Calculations on Ga on N's site in wurtzite GaN (P63mc) (charge -1, spin 1/2, about Cs symmetry, nucleus: Ga with 4 N at 1.91 to 1.95 Å, 4.94 Å from the atom with the most spin, mean of 2 alike) with HSE06 (remark: the isotropic part lacks core polarization) yield a Fermi contact term for ⁶⁹Ga of 32.6 MHz and a ⁶⁹Ga anisotropic hyperfine parameter b (A∥ = a + 2b) of 2.59 MHz.